Calculated properties

V_O–H complex near the a-Al2O3/bixbyite In2O3(001) interface, 0.1 Å into the amorphous Al2O3 from interface 1 by HSE06 (remark: one site in one model; shallow levels aren't counted; the passivant doesn't stay bonded at the defect) => ground-state defect charge q for εF at the valence-band maximum of In2O3 (bixbyite) 3 e, q_stable (EF = E_CBM of bixbyite In2O3) 1 e
rock-salt HfN in Fm-3m, r2SCAN structure by r²SCAN => Sharvin conductance per unit area through the (001) plane 1.07 ×10¹⁵ S/m², Sharvin conductance per unit area through the (110) plane 1.16 ×10¹⁵ S/m², Sharvin conductance per unit area through the (111) plane 1.19 ×10¹⁵ S/m²
gaseous Pt(CO)3(PH3), name: tricarbonyl(phosphine)platinum by ωB97M-V//ωB97X-D3(BJ) => platinum 5d content of the orbital vacated by vertical electron removal 41 %, phosphorus 3p content of the orbital vacated by vertical electron removal 22 %, carbon 2p content of the orbital vacated by vertical electron removal 13 %, oxygen 2p content of the orbital vacated by vertical electron removal 9 %, phosphorus 3s content of the orbital vacated by vertical electron removal 6 %, root-mean-square orbital radius r_rms of the electron removed by vertical ionization 1.9 angstrom
β-phase ZrF4(100), ligand transfer F* + HI → I* + HF, which hands I to a top Zr atom (originally bonded to 6 F), 1.54 nm² cell by r²SCAN+rVV10 => ΔE_ZPE for the barrier measured from the adsorbed state -0.06 eV, change in zero-point energy from the separated reactants to the transition state 0.00 eV, ZPE correction to E_ads before reaction 0.06 eV, difference in zero-point vibrational energy between the separated products and the separated reactants 0.07 eV